Computed values

We ran MACE-MPA-0 (machine-learned potential) on HfMoCN (R3m, rhombohedral) and found that its C44 is 130.9 GPa.
We ran SevenNet-l3i5 (machine-learned potential) on In4PAs2Sb (R3m, rhombohedral) and found that its C44 is 17.96 GPa.
When HfMoN (P3m1, trigonal) is calculated with SevenNet-l3i5 (machine-learned potential), the C44 is 87.94 GPa, the Poisson's ratio (Voigt–Reuss–Hill average) is 0.374, the polycrystalline longitudinal elastic wave velocity v_l is 5.682 km s⁻¹, the transverse sound velocity v_t of the polycrystalline aggregate is 2.550 km s⁻¹ and the θ_D from the mean sound velocity is 359.8 K.
When HfZr5N6 (P-6m2, hexagonal) is calculated with PET-OMat-S (machine-learned potential), the C44 is 114.7 GPa, the Poisson's ratio (Voigt–Reuss–Hill average) is 0.248, the polycrystalline longitudinal elastic wave velocity v_l is 7.152 km s⁻¹, the transverse sound velocity v_t of the polycrystalline aggregate is 4.139 km s⁻¹ and the θ_D from the mean sound velocity is 596.0 K.
When Mg2HgSeTe2 (I-4m2, tetragonal) is calculated with PET-OMAD-S (machine-learned potential), the C44 is 16.63 GPa, the Poisson's ratio (Voigt–Reuss–Hill average) is 0.375, the polycrystalline longitudinal elastic wave velocity v_l is 3.215 km s⁻¹, the transverse sound velocity v_t of the polycrystalline aggregate is 1.438 km s⁻¹ and the θ_D from the mean sound velocity is 153.4 K.
When Janus SnSSe (P3m1) is calculated with MACE-MPA-0+D3(BJ) (machine-learned potential), the C44 is 9.24 GPa.
When TaCrN2 (P-6, hexagonal) is calculated with MACE-MPA-0 (machine-learned potential), the C44 is 94.57 GPa.
When LaAgCoGe2 (I-4m2) is calculated with PET-OMat-S (machine-learned potential), the C44 is 56.31 GPa.
When Cs2LiAlI6 (P4/mmm) is calculated with PET-MAD-S 1.6 (machine-learned potential), the C44 is 7.04 GPa.
When Pb6Se5Te (P3m1) is calculated with SevenNet-0 (machine-learned potential), the C44 is 6.72 GPa and the Poisson's ratio (Voigt–Reuss–Hill average) is 0.422.
We ran PET-OMAD-S+D3(BJ) (machine-learned potential) on MgCdPI (P3m1) and found that its C44 is 2.68 GPa.
When Pb2CdSn3Te6 (P4/mmm, tetragonal) is calculated with DFT-PBE (remark: doubtful), the C44 is 13.35 GPa, the Poisson's ratio (Voigt–Reuss–Hill average) is 0.256, the polycrystalline longitudinal elastic wave velocity v_l is 3.229 km s⁻¹, the transverse sound velocity v_t of the polycrystalline aggregate is 1.851 km s⁻¹ and the θ_D from the mean sound velocity is 190.1 K.